{"compound": "orthorhombic Cu1 O2 Sn1", "space_group": "Imma, #74", "method": "rev-vdW-DF2", "calculated density [g/cm³]": 5.188, "average nearest-neighbor distance ⟨d_NN⟩ [Å]": 2.024, "cell length a [Å]": 5.360, "b [Å]": 5.457, "lattice parameter c [Å]": 9.378, "Cu-site bond length averaged over the 4 nearest neighbours [Å]": 1.948}
{"compound": "rhombohedral N8 Si1 Ti5", "space_group": "R-3m, #166", "system": "at 10 GPa", "method": "PBEsol", "volume [Å³ per atom]": 9.9}
{"compound": "orthorhombic Al1 Cu1 S1 Se1", "space_group": "Pmm2, #25", "method": "HSE03", "computed E_g^dir [eV]": 2.035}
{"compound": "monoclinic Hf4 N4 O1 S1", "space_group": "Cm, #8", "method": "SCAN", "average electron effective mass [m_0]": 1.12}
{"compound": "S1 Se5 Zr3", "system": "sheet", "method": "RPBE", "conduction band minimum below the vacuum level [eV]": 5.01}
{"compound": "tetragonal Ga1 N5 Sc4", "space_group": "I4/m, #87", "method": "PBEsol", "frequency of the lowest Γ-point optical mode (negative values denote imaginary frequencies) [cm⁻¹]": 102.0, "relative permittivity ε_r (electronic contribution, averaged over directions)": 10.68, "long-wavelength index of refraction (isotropic average)": 3.267}
{"compound": "tetragonal Al4 La1", "space_group": "I4/mmm, #139", "method": "PBE", "average DOS within approximately ±0.2 eV of the Fermi level [states/eV per atom]": 0.506}
{"compound": "monoclinic Al1 Ga5 P6", "space_group": "Cm, #8", "system": "+1% biaxial strain in the (001) plane", "method": "PBEsol", "hole conductivity effective mass (directional harmonic mean) [m_0]": 0.229, "energy difference ΔE with respect to the unstrained lattice [meV atom⁻¹]": 2.229, "average in-plane normal stress (+ tensile, − compressive) [GPa]": 1.873}
{"compound": "monoclinic bismuth(I) bromide (BiBr)", "space_group": "C2/m, #12", "system": "on the lattice of BiI", "method": "r²SCAN+D3(BJ)", "hole conductivity effective mass (directional harmonic mean) [m_0]": 0.776}
{"compound": "fcc nickel", "method": "PBEsol", "average nearest-neighbor distance ⟨d_NN⟩ [Å]": 2.450, "cell length a [Å]": 3.465, "Ni-site bond length averaged over the 12 nearest neighbours [Å]": 2.450, "measured": "a = 3.51 Å (fcc)"}
{"compound": "LaScS2Cl2", "space_group": "R3m", "system": "at 6 GPa", "method": "PBEsol", "computed E_g [eV]": 2.17}
{"compound": "indium(II) telluride (InTe)", "system": "sheet, on the lattice of InSe", "method": "PET-OMat-S (machine-learned potential)", "frequency of the lowest Γ-point optical mode (negative values denote imaginary frequencies) [cm⁻¹]": 29.76}